Computed values

Q: What does r2SCAN meta-GGA give for ordered CoSe0.375S1.625 (R3)?
A: The formation energy from the elements is -0.42 eV per atom.

Q: What does HSE06 hybrid DFT give for CsCu2NbSe4 (Ama2)?
A: The formation energy from the elements is -0.92 eV per atom.

Task: estimate the r2SCAN meta-GGA result for Al4CuGe2Na2Pt (P4/nmm).
Answer: formation energy from the elements -0.43 eV per atom

Q: What does r2SCAN meta-GGA give for BiNTi2 (Pmmn)?
A: The formation energy from the elements is -1.09 eV per atom.

Q: What does r2SCANh give for Ag47InS24 (P2/m)?
A: The formation energy from the elements is -0.15 eV per atom.

Task: estimate the r2SCAN meta-GGA result for As3Ba2La7S2Se4 (I4/mmm).
Answer: formation energy from the elements -2.18 eV per atom

Task: estimate the r2SCAN+rVV10 result for InLaSe (P4/nmm).
Answer: formation energy from the elements -1.45 eV per atom

Q: What does r2SCAN meta-GGA give for GeMg10Te12 (P3)?
A: The formation energy from the elements is -0.90 eV per atom.

Task: estimate the r2SCAN+rVV10 result for AcAt3 (P63/m).
Answer: formation energy from the elements -1.54 eV per atom

Q: What does r2SCAN meta-GGA give for Au5Cs (P6/mmm)?
A: The formation energy from the elements is -0.17 eV per atom.

Q: What does r2SCAN meta-GGA give for Mo3Nb2Ni7P11S2 (P3m1)?
A: The formation energy from the elements is -0.67 eV per atom.

Q: What does r2SCAN meta-GGA give for MoAs2Se (P-1)?
A: The formation energy from the elements is -0.35 eV per atom.

Q: What does r2SCAN+rVV10 give for In3Te2 (P-3m1)?
A: The formation energy from the elements is -0.22 eV per atom.

Q: What does r2SCAN meta-GGA give for Al2LiN6TaW2 (Cmcm)?
A: The formation energy from the elements is -1.17 eV per atom.

Q: What does r2SCAN meta-GGA give for B2ScW (Cmcm)?
A: The formation energy from the elements is -0.51 eV per atom.

Q: What does r2SCANh give for O6Ra4Ti (I4/mmm)?
A: The formation energy from the elements is -2.92 eV per atom.